* AlAs (aluminium arsenide) in F-43m, antiphase boundary with (110) as its boundary plane, after sliding sideways from the ideal structure, with 10×10²⁰ free holes per cm³: r²SCAN (remark: not checked against measurements) planar fault energy 821 mJ/m²
* SiC (carborundum) in P63mc, SSSF (3,1) on (0001), 4H polytype, Zhdanov numbers counted towards the Si face: PBEsol on r2SCAN geometries planar fault energy 17.4 mJ/m²
* Pd (palladium) in Fm-3m, (111) CTB: LDA on r2SCAN geometries (remark: not checked against measurements) planar fault energy 86.9 mJ/m²
* I2 stacking fault on (0001) in a random wurtzite Al0.75Sc0.25N alloy, without segregation: HSE06 on r2SCAN geometries (remark: the same calculation in r2SCAN missed its lab check) fault energy per unit area 439 mJ/m²
* (111) ISF in zb-Ga0.5Al0.5Sb (random alloy), without segregation: r²SCAN (remark: this method missed its lab check) fault energy per unit area 36.7 mJ/m²
* Os in P63/mmc, inclusion of four cubically stacked layers on (0001), both faces together: PBEsol on r2SCAN geometries (remark: not checked against measurements) planar fault energy 1566 mJ/m²
* AlN (aluminium nitride) in F-43m, intrinsic stacking fault (ISF) on (111): LDA on r2SCAN geometries planar fault energy -155 mJ/m²
* I2 basal stacking fault on (0001) in an hcp Ru0.833Ta0.167 random solid solution, without segregation: RPBE on r2SCAN geometries (remark: the same calculation in r2SCAN missed its lab check) fault energy per unit area 318 mJ/m²
* GaP (gallium monophosphide) in F-43m, (111) CTB, a rotation twin: PBEsol on r2SCAN geometries (remark: not checked against measurements) planar fault energy 16.2 mJ/m²
* ZnSe (zinc monoselenide) in F-43m, intrinsic stacking fault (ISF) on (111), with 10×10²⁰ free electrons per cm³: LDA on r2SCAN geometries (remark: not checked against measurements) planar fault energy 29.7 mJ/m²
* BN in F-43m, intrinsic stacking fault on (111), under 3% compressive strain along the plane's normal, counting the work against that constant stress: r²SCAN (remark: not checked against measurements) planar fault energy 341 mJ/m²
* Si (elemental silicon) in Fd-3m, twinned slab bounded by two (111) twin boundaries three interplanar spacings apart, both faces together: r²SCAN (remark: not checked against measurements) planar fault energy 38.6 mJ/m², unrelaxed fault energy 43.0 mJ/m²
* (111) ISF in zb-Ga0.833In0.167As (random alloy), without segregation: r²SCAN (remark: this method missed its lab check) fault energy per unit area 46.0 mJ/m²
* CdS (cadmium monosulfide) in P63mc, IDB* configuration of the (10-10) inversion domain boundary, after sliding sideways from the ideal structure, under 2% compressive biaxial strain in the plane: LDA on r2SCAN geometries (remark: not checked against measurements) planar fault energy 139 mJ/m²
* ZnS (zinc monosulfide) in F-43m, twinned slab bounded by two (111) twin boundaries three interplanar spacings apart, both faces together: r²SCAN (remark: not checked against measurements) planar fault energy 11.7 mJ/m², unrelaxed fault energy 12.1 mJ/m²
* GaAs in F-43m, antiphase boundary on (110), after sliding sideways from the ideal structure, with 10×10²⁰ free electrons per cm³: PBEsol on r2SCAN geometries (remark: not checked against measurements) planar fault energy 391 mJ/m²
* the intrinsic stacking fault on (111) in a random fcc Ag0.833Mg0.167 alloy, without segregation: r²SCAN (remark: this method missed its lab check) fault energy per unit area 7.5 mJ/m²
* Ti in P63/mmc, I1 stacking fault on (0001): r²SCAN (remark: not checked against measurements) planar fault energy 186 mJ/m², unrelaxed fault energy 190 mJ/m²
* (111) intrinsic stacking fault in a random fcc Cu0.75Au0.25 alloy, without segregation: PBEsol on r2SCAN geometries (remark: the same calculation in r2SCAN missed its lab check) fault energy per unit area 44.0 mJ/m²
* Ru in P63/mmc, I2 stacking fault on (0001), under 2% compressive biaxial strain in the plane: PBEsol on r2SCAN geometries (remark: not checked against measurements) planar fault energy 583 mJ/m²
* AlSb (aluminium antimonide) in F-43m, twinned slab bounded by two (111) twin boundaries three interplanar spacings apart, both faces together: HSE06 on r2SCAN geometries (remark: not checked against measurements) planar fault energy 24.8 mJ/m²
* (111) intrinsic stacking fault in a random fcc Al0.917Ag0.083 alloy, without segregation: PBEsol on r2SCAN geometries (remark: the same calculation in r2SCAN missed its lab check) fault energy per unit area 155 mJ/m²
* BeO (beryllium monoxide) in P63mc, IDB* configuration of the (11-20) inversion domain boundary: LDA on r2SCAN geometries (remark: not checked against measurements) planar fault energy 286 mJ/m²
* ZnTe (zinc telluride) in F-43m, antiphase boundary with (110) as its boundary plane, after sliding sideways from the ideal structure, with 2×10²⁰ free holes per cm³: PBEsol on r2SCAN geometries (remark: not checked against measurements) planar fault energy 1039 mJ/m²